Simulation summary

Task: estimate the RPBE//rev-vdW-DF2 result for the dissociation step *Rh(CH2CHCH)(CO)2 → *Rh(CO)2 + *CH2CHCH on the (211) facet of Rh.
Answer: E_TS − E_IS, with the adsorbed reactant as initial state 0.37 eV

Q: What does optB88-vdW//rev-vdW-DF2 give for the reaction Ru(hfac)2* → Ru(CF3C(O)CC(CF3)O)(hfac)* + H* on Ru(0001) (hfac: hexafluoroacetylacetonate) (remark: the same calculation in rev-vdW-DF2 missed its lab check)?
A: The E_TS − E_IS, with the adsorbed reactant as initial state is 1.39 eV.

Q: What does optB88-vdW//rev-vdW-DF2 give for the dissociation step *MoO(CH3)Cl2 → *MoOCl2 + *CH3 on the (110) facet of Mo (remark: the same calculation in rev-vdW-DF2 missed its lab check; a bond is so stretched that an adsorbate may be little more than its pieces; the barrier may be far too high, as the path may not begin at the reactant's lowest pose; further bonds break past the saddle)?
A: The E_TS − E_IS, with the adsorbed reactant as initial state is 0.37 eV.

Task: estimate the rev-vdW-DF2 result for the reaction BF* → B* + F* on Ir(111) (remark: this method missed its lab check).
Answer: E_TS − E_IS, with the adsorbed reactant as initial state 2.66 eV

Q: What does rev-vdW-DF2 give for the elementary step C2H2* → CHC* + H* on β-Mo2N(001) (Mo/N termination) (remark: this method missed its lab check)?
A: The E_TS − E_IS, with the adsorbed reactant as initial state is 0.33 eV and the E_a,app (from the gas-phase reactant) is -2.43 eV.